formula  space group  case  theory  remark  result  experiment
Ni2CrTh4N7  Immm  (001) surface  DFT-r2SCAN  on (001), next to N and Th  dissociative adsorption barrier of gas-phase H₂ (r2SCAN) 0.13 eV; dissociation barrier of adsorbed H₂ (r2SCAN) 0.20 eV; ETS(H₂ dissociation, r²SCAN) 0.13 eV; final-state energy for H₂ dissociation onto adjacent sites (r2SCAN) -0.22 eV  -
WSn₂O₅  No. 12  N replacing O (N(O))  the study of a defect (r2SCAN+rVV10, against HSE06's band edges, with one trapped carrier's self-interaction removed)  -  defect formation energy for a midgap Fermi level, minimized over the allowed atomic chemical potentials 1.13 eV  -
CdPbS₂  No. 166  -  r2SCAN+rVV10  -  hydrogenic donor ionization energy ED 1.2 meV; effective Bohr radius of a hydrogenic donor 102.5 Å; static permittivity εs in the screened Coulomb potential of a point charge 57.7  -
Nb₅Sn₂O₁₂  No. 2  -  DFT-r2SCAN  -  net magnetization 0.0 μB per atom  -
NbBiNa₂O₆  No. 148  -  DFT-r2SCAN  -  net magnetization 0.0 μB per atom  -
K2Ni2C6O15  R-3c  -  r2SCAN+U  the magnetic order is undecided  net magnetization 0.0 μB per atom  -
Sr₅EuYAlB₆O₁₈  No. 1  -  DFT-r2SCAN  -  volumetric mass density 4.54 g/cm3; formation energy with respect to competing phases 1 meV atom⁻¹; energy of cohesion 6.49 eV per atom  -
Hf₃KN₄  No. 166  -  DFT-r2SCAN  -  volume 13 Å³/atom  -
Sn₃Al₂Ag₂GeS₈  No. 4  -  DFT-HSE06  -  calculated minimum direct energy gap 2.65 eV; calculated SOC-corrected band gap 2.47 eV  -
Ti₁₅Ca₁₆TeO₄₈  No. 1  -  r2SCANh  -  calculated energy band gap 1.8 eV  -
MgAl2Ta2WN6  Cmcm  -  DFT-r2SCAN  -  shear modulus of elasticity 239 GPa; Young modulus 570 GPa  -
sillenite Bi₁₂GeO₂₀  -  -  DFT-r2SCAN  -  volumetric mass density 9.10 g/cm3; formation energy with respect to competing phases -19 meV atom⁻¹; energy of cohesion 4.03 eV per atom  density 9.2 g/cm³ (cubic, single crystal)